Calculated properties

Formula & Symmetry & System & Functional & Remark & Result \\
\hline
clean ZrN(100) & - & ordered monolayer of the thiol C8H18S (R-SH → RS* + ½ H2, R = octyl) & r2SCAN+rVV10 on rev-vdW-DF2 geometries & not checked against measurements; a small difference, which magnifies errors & grafting energy per additional molecule between grafting densities of 3.18 and 3.82 nm⁻² (negative = favourable) -3.0 eV; grafting energy per additional molecule between grafting densities of 3.82 and 4.77 nm⁻² (negative = favourable) -2.4 eV \\
non-crystalline In-Ga oxide of metal composition In:Ga = 1:2 & - & O atom (bonded to 2 In and 1 Ga; 3.10 Å from the defect) (the higher in shift of 2 such) at an O vacancy holding one H (charge -1; as H on metal; the missing O was bonded to 1 In and 2 Ga; nearest metals Ga at 1.8 Å, In at 2.1 Å, Ga at 2.4 Å, In at 3.0 Å and Ga at 3.6 Å) & DFT-r2SCAN & not checked against measurements; a learned potential made the glass; it may ionize in a larger cell; metals trap two of the electrons, and in HSE06 such forms are almost never as stable as charge +1; without the cell's charged background, about 0.2 eV higher per unit of positive charge; with the core hole its sign may differ & O 1s XPS binding energy shift (initial-state approximation) referenced to the mean of all O sites in the defect-free film -0.25 eV; initial-state O 1s core-level shift (CLS) from the same atom's binding energy in the pristine structure -0.16 eV \\
θ-Al$_{2}$O$_{3}$ & - & V$_{O}$–V$_{O}$ complex, charge -1, spin 1/2, on the O site with 3 Al at a mean 1.83 Å and the O site with 3 Al at a mean 1.79 Å, about C1 symmetry, nucleus: Al with 4 O at 1.89 to 2.07 Å, with the most spin & r2SCAN on HSE06 geometries & - & ²⁷Al C$_{Q}$ -9.14 MHz; ∫(ρ↑ − ρ↓) dV over the atom's Voronoi cell 0.214 electrons \\
SiHCl$_{3}$* → SiHCl$_{2}$* + Cl* step on Ni/Si-terminated NiSi(111) carrying 1.9 preadsorbed N,N'-dimethylacetamidinate (Me-amd) ligands per nm² & - & 1.54 nm² cell, Me-amd: N,N'-dimethylacetamidinate & RPBE//rev-vdW-DF2 & the layer rearranges into a higher form than its reference, and a lower one may exist; the search may have missed a lower arrangement of the layer; the path may rise further; only an estimate, as no saddle converged; the reactant is unbound in this method, so this means little & intrinsic activation energy of the surface step, from the adsorbed reactant 0.96 eV \\
reaction Mo(CH2CHCH2)Cp(CO)2* + H* → MoCp(CO)2* + CH3CHCH2* on Mo(110) precovered with 4.6 H per nm² & - & in-plane cell area 1.75 nm² & r2SCAN+rVV10//rev-vdW-DF2 & the same calculation in rev-vdW-DF2 missed its lab check on clean surfaces' barriers; a bond is so stretched that an adsorbate may be little more than its pieces; an adsorbed state may be short-lived; a lower path, on which other bonds change too, may exist; the barrier may be too low, as DFT didn't follow the whole path; DFT didn't follow the whole path & activation energy E$_{a}$ (reference: reactants adsorbed separately) 1.15 eV \\
Si$_{2}$Zr & No. 63 & C49 structure, axes c < a < b, in tension along [100], other stresses relaxed & DFT-r2SCAN & not checked against measurements; in r2SCAN an instability sets in before the peak & engineering strain corresponding to the ideal tensile strength 22.5 % \\
diamond cubic Si & - & Au$_{Si}$–Sn$_{Si}$ complex, charge 0, spin 1/2, about Cs symmetry, nucleus: Si with 3 Si at 2.32 to 2.37 Å and 1 Au at 2.40 Å, with the most spin, mean of 2 alike & r2SCAN on HSE06 geometries & - & ∫(ρ↑ − ρ↓) dV over the atom's Voronoi cell 0.184 electrons \\
(La, Cl)-codoped Hf$_{0.5}$Zr$_{0.5}$O$_{2}$ in the antipolar Pbca structure (6.25% cation and 3.12% anion substitution, respectively) & - & fully relaxed, single Hf$_{15}$Zr$_{15}$La$_{2}$O$_{62}$Cl$_{2}$ SQS & DFT-r2SCAN & not checked against measurements & pseudocubic lattice parameter, shortest axis 5.093 Å; intermediate axis length of the pseudocubic unit cell 5.148 Å; longest cell edge in the pseudocubic setting 5.316 Å \\
3C-GaP & - & Ru$_{Ga}$ defect, charge -1, spin 1, about C3v symmetry, nucleus: Ru with 4 P at 2.27 to 2.32 Å, part of the defect and with the most spin & DD-PBE0 on HSE06 geometries & the ground state is unsure & ∫(ρ↑ − ρ↓) dV over the atom's Voronoi cell 1.020 electrons \\
borophosphosilicate glass with three B and two P to 14 Si (modelled as Si28B6P4O75) & - & reaction P=O + HCl → P(Cl)-OH of one molecule with one P=O bond, lowest found in a search over such bonds & rev-vdW-DF2 on r2SCAN+rVV10 geometries & the same calculation in r2SCAN+rVV10 missed its lab check on reaction energies; the glass is a bond-switching model & energy of the product minus that of the free molecule plus the empty glass 0.26 eV \\
near-interface O interstitial at HfO$_{2}$ on GaN(0001) & - & at 3.5 Å from interface 1 into amorphous HfO$_{2}$ (GaN (0001), Ga face, against HfO$_{2}$), q = 0: bonded to 3 Hf + 1 O, q = -2: bonded to 4 Hf & DFT-HSE06 & one site in one model; includes a wider rearrangement of the stack; not converged with the cell's size; this method missed its lab check; includes rebonding & ΔQ (0/-2) 28.3 amu^½ Å \\
AlCl3F* → AlCl2F* + Cl* step on Al-terminated D0₂₃-ZrAl3(110) & - & - & harmonic transition-state theory on rev-vdW-DF2 & this method missed its lab check on barriers; no saddle, as the path falls straight to the products & log10 of the rate constant of the forward reaction in s⁻¹ at 200 °C 13.0; log10 of the rate constant of the forward reaction in s⁻¹ at 300 °C 13.1; log10 of the rate constant of the forward reaction in s⁻¹ at 400 °C 13.1; log10 of the backward rate constant in site⁻¹ s⁻¹ at 300 °C and unit coverages 8.5 \\
rock-salt MgO & - & Ag$_{Mg}$ defect, total spin moment of 1 μB in the 0 charge state and 0 μB in the -1 charge state & DFT-HSE06 & such values missed their lab check & Franck–Condon shift d$_{FC}$ in charge state 0, from the geometry of charge state -1 1.22 eV; Huang–Rhys factor S for relaxation in charge state 0 from the geometry of charge state -1 18; effective phonon energy at charge 0, 0/-1 configuration coordinate 59 meV; Franck–Condon shift d$_{FC}$ in charge state -1, from the geometry of charge state 0 1.34 eV; Huang–Rhys factor S for relaxation in charge state -1 from the geometry of charge state 0 20; effective phonon energy at charge -1, 0/-1 configuration coordinate 61 meV \\
4H-SiC (P63mc) with V on 2.78% of the C sites (1.3×10²¹ cm⁻³) & - & periodic array of neutral dopants, site beside 4 Si (hexagonal), at the undoped r2SCAN lattice, site symmetry m, no spin-orbit coupling & TASK on r2SCAN geometries & not checked against measurements; another form is close in energy, and other methods may prefer it & computed average energy of the next-to-lowest minority-spin dopant-induced band in the gap, from the valence band edge 1.04 eV; computed bottom of the second-lowest minority-spin impurity band in the gap above the valence band edge 0.83 eV; computed second-lowest minority-spin in-gap impurity band, top above E$_{VBM}$ 1.32 eV; band filling of the second-lowest minority-channel impurity band inside the gap 100 %; V share of the second-lowest minority-spin impurity band in the gap 45 %; 2nd-lowest minority-spin in-gap IB weight on V's neighbors 23 % \\
HfO$_{4}$Zr & No. 7 & Ga$_{Hf}$–Y$_{Hf}$ complex, polar orthorhombic phase, Hf and Zr in alternate (001) planes, charge -1, spin 1/2, about C1 symmetry, nucleus: Y with 7 O at 2.15 to 2.52 Å, part of the defect, 2.52 Å from the atom with the most spin & DFT-HSE06 & a lower, rearranged state exists; the isotropic part lacks core polarization & smallest-magnitude principal component of A(⁸⁹Y) 0.73 MHz; intermediate-magnitude principal value of the ⁸⁹Y hyperfine tensor 0.78 MHz; largest-magnitude principal component of A(⁸⁹Y) -2.75 MHz \\
amorphous In-Ga-Zn oxide (In:Ga:Zn = 5:1:3) & - & O atom (bonded to 1 In, 1 Ga and 2 Zn; 3.93 Å from the defect) at interstitial H (charge -1; as a hydroxyl; nearest metals Ga at 2.3 Å, Zn at 2.4 Å, In at 2.7 Å, Zn at 2.8 Å and In at 2.9 Å) & LAK on r2SCAN geometries & such values missed their lab check; a learned potential made the glass; it may ionize in a larger cell; metals trap two of the electrons, and in HSE06 such forms are almost never as stable as charge +1; includes a lasting rearrangement of the glass & ¹⁷O quadrupole coupling constant (C_Q) -1.46 MHz \\
non-crystalline In-Ga oxide of metal composition In:Ga = 2:1 & - & In atom (bonded to 6 O; 3.56 Å from the defect) at an O vacancy holding two H (charge 0; as two H on metals; the missing O was bonded to 2 In and 2 Ga; nearest metals In at 1.9 Å, Ga at 2.1 Å, In at 2.1 Å, Ga at 2.9 Å and Ga at 3.4 Å) & DFT-r2SCAN & not checked against measurements; a learned potential made the glass; includes a lasting rearrangement of the glass; with the core hole its sign may differ & In 1s XPS binding energy shift (initial-state approximation) referenced to the mean of all In sites in the defect-free film -0.70 eV; initial-state In 1s core-level shift (CLS) from the same atom's binding energy in the pristine structure -0.19 eV \\
amorphous 2:1:1 indium-gallium-zinc oxide & - & O atom (bonded to 3 In and 1 Ga at 1.92 to 2.39 Å), no defects, quench #8 & HSE06 on r2SCAN geometries & such values missed their lab check; a learned potential made the glass & ¹⁷O quadrupole coupling constant (C_Q) 2.79 MHz \\
polar orthorhombic (Pca21) HfO2 with Lu on 6.25% of the cation sites and compensating vacancies on 1.56% of the O sites & - & (111) film at -2% biaxial strain, one quasi-random Hf30Lu2O63 cell, single domain, axis 1 the long one and 3 along the polarization as counted from fluorite & DFT-PBEsol & not checked against measurements & d$_{33}$,f along the film normal -2.56 pm/V \\
the aqueous cleavage of the Si-N bond of SiF3-N(CH3)2 (a cluster model of SiCN) by HF with H3O⁺ & - & 3 further explicit waters, etchant at 1 mol/L, its parts already together, associative path & LC-ωPBE-D3(BJ)/SMD//B3LYP-D4 & this method missed its lab check; the change with temperature is unreliable; ωB97M-V's Si-N barriers are far below those from measured etch rates & log10 of the Eyring rate constant per bond (s⁻¹) at 80 °C and 1 M preassociated etchant 2.1 \\
RuSi & No. 221 & stretched along [111] with all other stress components relaxed to a constant 2 GPa hydrostatic tension, stress and strain in excess of their hydrostatic values & DFT-r2SCAN & past the first instability in r2SCAN & minimum acoustic wave modulus ρv_min² (7.5% strain in tension) 68.6 GPa; minimum acoustic wave modulus ρv_min² (10% strain in tension) 58.1 GPa; minimum acoustic wave modulus ρv_min² (17.5% strain in tension) 22.6 GPa \\
free-standing 2H-MoS$_{2}$ monolayer with an Re interstitial inside the layer & - & - & DFT-HSE06 & the same atoms are lower as another defect; a hybrid suits the metal reservoir poorly; not checked against measurements & charge-neutral formation energy, hcp Re reference 5.32 eV \\
amorphous 2:1:3 indium-gallium-zinc oxide & - & O atom (bonded to 2 In, 1 Ga and 1 Zn; 3.04 Å from the defect) at an O vacancy (charge 0; the missing O was bonded to 2 In, 1 Ga and 1 Zn; nearest metals In at 1.7 Å, Zn at 1.9 Å, Ga at 2.1 Å, In at 2.7 Å and Zn at 3.7 Å) & HSE06 on r2SCAN geometries & such values missed their lab check; a learned potential made the glass & ¹⁷O quadrupole coupling constant (C_Q) -3.79 MHz \\
w-AlN & - & Ga$_{Al}$–V$_{Al}$ complex, charge -2, spin 1/2, about Cs symmetry, nucleus: N with 2 Al at 1.86 Å and 1 Ga at 1.92 Å, with the most spin & r2SCAN on HSE06 geometries & in a test radical the isotropic part was over 25% off the all-electron value & a$_{iso}$(¹⁴N) 53.8 MHz; nitrogen-14 anisotropic hyperfine parameter (A∥ − a)/2 35.4 MHz \\
bixbyite In$_{2}$O$_{3}$ & - & Br$_{O}$ defect, total spin moment of 1 μB in the +2 charge state and 0 μB in the +1 charge state & HSE06 + one-dimensional multiphonon theory & other routes probably dominate; such values missed their lab check badly, and real capture can be far faster & σ$_{n}$(T = 300 K) for direct multiphonon capture of an electron at a defect of charge +2 1.2e-16 cm²; σ$_{n}$(T = 150 K) for direct multiphonon capture of an electron at a defect of charge +2 2e-17 cm²; σ$_{n}$(T = 450 K) for direct multiphonon capture of an electron at a defect of charge +2 3.4e-16 cm²; electron capture coefficient C$_{n}$ at 300 K by direct multiphonon capture, initial charge state +2 3.1e-09 cm³/s; activation energy of the electron capture cross-section near 300 K, charge state +2 0.07 eV \\
a 3-atom Ni cluster on α-cristobalite SiO2(101) with 2.4 OSiMe3 and 2.4 OH per nm² & - & lowest form found, unreacted with the surface & DFT-PBEsol & the same calculation in r2SCAN+rVV10 missed its lab check; may include a change of the surface itself; an atom lies within the surface; rests on an intact structure that is metastable against reacting with the surface & E$_{b}$/n relative to isolated adatoms (positive = attractive) 0.49 eV; adatom detachment energy (one atom, final state an isolated adatom) 1.78 eV \\
hydroxylated hexagonal La$_{2}$O$_{3}$(0001) surface with 10.0 OH/nm² & - & reaction OH* + AcOH → OAc* + H2O (surface group's replacement), A = 1.20 nm² per surface cell & rev-vdW-DF2//r2SCAN+rVV10 & not checked against measurements & reaction energy from separated reactants to separated products, best site found -0.85 eV \\
a C dangling bond (backed by three Si, a C adatom over a second-layer C) with added OH near the interface of SiO2 on the polar faces of 4H-SiC & - & 0.4 Å into the amorphous SiO2 from interface 1, the Si face, (0001), of 4H-SiC against SiO2 & DFT-HSE06 & one site in one model; a metastable level; a lower structure may be missing; the defect moves or rebonds away from this site; its depth differs with its charge; this method missed its lab check & +2/+1 trap level above the valence band edge of 4H-SiC 0.94 eV; +1/0 trap level above the valence band edge of 4H-SiC 0.63 eV \\
amorphous In-Ga-Zn oxide (In:Ga:Zn = 1:3:2) & - & O atom (bonded to 2 Ga and 1 Zn; to 2 Ga and 2 Zn without the defect; 2.90 Å from the defect) at an O vacancy (charge +2; the missing O was bonded to 2 Ga and 1 Zn; nearest metals Ga at 1.9 Å, Zn at 2.6 Å, Ga at 2.6 Å, Ga at 3.3 Å and Zn at 3.4 Å) & DFT-r2SCAN & such values missed their lab check; a learned potential made the glass & ¹⁷O quadrupole coupling constant (C_Q) 5.11 MHz; quadrupolar asymmetry parameter η$_{Q}$ 0.37 \\
interstitial Na near the interface of amorphous SiO2 on amorphous InGaZnO4 & - & 1.7 Å into the amorphous SiO2 from interface 2, bonded to 5 O at charge +1, Fermi level at the VBM of amorphous InGaZnO4, against bcc Na & DFT-r2SCAN & one site in one model; not checked against measurements & formation energy of the +1 charge state -4.15 eV \\
amorphous GeO2 & - & one N2 molecule, at one cell's bottleneck, in a ring of 8 Ge and 8 O atoms, centred 2.1 Å from the nearest atom of the undisturbed glass, closest contact N to O 2.56 Å & r2SCAN+rVV10 & not checked against measurements; a learned potential made the glass; the top is approximate, as no saddle converged & gas permeation barrier, taken as the maximum insertion energy along the easiest path through the glass with respect to the free gas 0.65 eV; diffusion barrier (highest point on the lowest-barrier path through the glass, relative to the lowest-energy site) 0.94 eV; ZPE-corrected minus uncorrected permeation barrier 0.05 eV \\
O vacancy in the near-interface region of amorphous Al$_{2}$O$_{3}$ on a single MoS$_{2}$ layer & - & at a depth of 3.8 Å in amorphous Al$_{2}$O$_{3}$ from interface 2, 3-fold coordinated by Al & HISS & one site in one model; one charge is only metastable; a nearby site is lower; a lower state of another sort isn't counted; not converged with the cell's size; a lower structure may be missing; the same calculation in HSE06 missed its lab check & ε(+2/+1) − E$_{VBM}$ (monolayer MoS$_{2}$) 2.30 eV \\